Formula & Symmetry & System & Functional & Remark & Result \\
\hline
orthorhombic Pd$_6$Se & Pnma & - & r²SCAN+rVV10 & - & calculated density 10.85 g/cm³; energy relative to competing phases 87 meV/atom; crystal binding energy relative to isolated atoms 4.24 eV per atom; D(E$_F$) 0.67 per eV per atom \\
Fe7Pt6 & R-3m & interstitial B & r²SCAN & - & binding energy of a single interstitial B atom -0.30 eV; relaxation volume Ω$_{rel}$ of an interstitial boron atom 11.1 Å³; B-induced change in net cell magnetic moment (one atom added) -0.55 μ_B \\
defect chalcopyrite ZnGa$_2$Te$_4$ & - & - & a learned potential, on slabs that it relaxed and DFT didn't & - & area-weighted surface energy of the Wulff shape (MLIP-relaxed slabs, no DFT relaxation) 0.57 J/m²; area fraction of the dominant facet family in the Wulff shape (MLIP-relaxed slabs, no DFT relaxation) 43 %; equilibrium crystal shape (ECS) flatness (slabs relaxed by ML potential, not DFT) 1; elongation of the equilibrium crystal shape from slabs relaxed with a machine-learned potential rather than DFT 1.02; sphericity Ψ of the Wulff construction from slabs optimized with a machine-learned interatomic potential and not with DFT 0.95 \\
stannite Ag2ZnGeS4 & - & elements: metals & r²SCAN & - & minimum anti-site pair energy 0.42 eV \\
monoclinic ordered Zr$_{0.5}$Ti$_{0.5}$Mn$_2$ & C2/m & - & r²SCAN & - & bulk modulus K 83 GPa \\
YVO4 & I41/amd & gap: HSE06, wavelength: 589, thickness: 500 & r²SCAN & - & calculated Kane parameter E$_p$ for the transition across the lowest direct bandgap 0.00 eV \\
MnP-type NiSi (011) & Pnma & - & r²SCAN & on (011), with the saddle 0.15 eV below the gas & r2SCAN NH$_3$(g) dissociative chemisorption barrier 0.00 eV \\
monoclinic Pr$_2$C$_2$I & C2/c & - & r²SCAN+rVV10 & - & heat of formation -0.8 eV per atom \\
monoclinic Sr$_2$Rh$_2$Sb & C2/c & - & r²SCAN & - & bulk modulus K 69 GPa \\
tetragonal BaSr$_3$Zr$_4$O$_{12}$ & I4mm & - & r²SCAN+rVV10 & - & volume per atom 14 Å^3/atom \\
NaHf4N5 & Immm & - & r²SCAN & - & calculated density 11.48 g/cm³; energy relative to competing phases 30 meV/atom; crystal binding energy relative to isolated atoms 6.83 eV per atom; D(E$_F$) 0.17 per eV per atom \\
monoclinic CaGeI$_4$ & C2/m & neutral germanium vacancy, Ge-rich limit & r²SCAN+rVV10 & - & energy of formation 2.1 eV \\
Cr3CN & Cmcm & - & r²SCAN & - & calculated density 6.35 g/cm³; energy relative to competing phases 123 meV/atom; crystal binding energy relative to isolated atoms 4.80 eV per atom; D(E$_F$) 0.49 per eV per atom \\
In5As3Se3 & P31m & - & r²SCAN & - & calculated density 5.27 g/cm³; energy relative to competing phases 23 meV/atom; crystal binding energy relative to isolated atoms 3.07 eV per atom \\
orthorhombic Mn$_3$Pd$_5$ (221) & Cmmm & - & RPBE & - & RPBE adsorption energy of H -0.33 eV \\
rhombohedral ZnC$_2$S$_2$O$_6$F$_6$ & R$\bar{3}$ & - & HSE & - & calculated E$_g$ 8.1 eV \\